| Crystal | System | Method | Remark | E_seg relative to the most stable site in bulk Ru (negative if bound) [eV] |
|---|---|---|---|---|
| O atom in an interstitial site of the asymmetric 22° (10 -9 -1 7)/(5 -11 6 7) GB in hcp Ru | site ranked 1 of 136 from the most stable by a learned potential, 0.84 solute atoms per nm² | DFT (r2SCAN) | not checked against measurements | -2.43 |